Computed values

Formula, Space group, Case, Functional, Remark, Result
MgCdZn2O4, I-4m2, "(100) surface, 4.4 Å film", DFT-r2SCAN, -, conduction band minimum below the vacuum level 3.57 eV
Hf₁₅Te₁₀Br₂, "Cm, no. 8", two solute atoms far from each other, DFT-r2SCAN, -, lattice parameter along the a axis 15.14 angstrom; length of lattice vector b 11.17 angstrom; length of lattice vector c 10.68 angstrom; shortest Br–Br distance 4.938 angstrom
Ga₆ScLa, "P4/mmm, no. 123", "neutral scandium monovacancy, 32-atom supercell, elemental reference states", DFT (LDA), doubtful: it includes the strain energy of another functional's geometry, formation energy E_f 2.85 eV
Mo5Ag, C2/m, -, DFT-HSE06, -, D(E) averaged from about 0.4 eV below to about 0.4 eV above EF 0.464 states/eV per atom
CdO, "I4/mcm, no. 140", "(101) surface plane, 8.0 Å thick film", r2SCAN+rVV10, -, ionization energy 5.44 eV
CoZrGe, "Pnma, no. 62", "(010) surface plane, 7.8 Å thick film", r2SCAN+rVV10, -, E_surf 2.54 J/m²
AgAu₂Pd₅, "Pbam, no. 55", -, DFT-PBEsol, -, D(E) averaged from about 0.4 eV below to about 0.4 eV above EF 1.125 states/eV per atom
ScCu2Si2, P4/nmm, -, PET-OMat-S (machine-learned potential), -, average volume per atom 14.8 Å^3/atom
Cd₃ZnZr₈O₂, "P1, no. 1", -, HSE12s, -, D(E) averaged from about 0.4 eV below to about 0.4 eV above EF 0.624 states/eV per atom; energy relative to the composition-weighted average of Zr₄Zn₂O and Zr₄Cd₂O in their C2/m forms 11.93 meV per atom
MoW₃S₃Se₅, "Pm, no. 6", "neutral selenium-on-tungsten antisite defect (next to 2 S and 4 Se), periodic cell with 24 atoms", rVV10, -, calculated largest eigenvalue gap in the neighborhood of the Fermi level 0.325 eV; calculated occupied-unoccupied gap 0.000 eV
Mo₃Nb₂N₅, "P6̄m2, no. 187", "carbon incorporated on the nitrogen sublattice (site 3 of 3), site fraction 1/20", HSEsol, -, D(E) averaged from about 0.4 eV below to about 0.4 eV above EF 0.340 states/eV per atom
Mg3RhAg, C2/c, -, DFT-PBEsol, -, D(E) averaged from about 0.4 eV below to about 0.4 eV above EF 0.389 states/eV per atom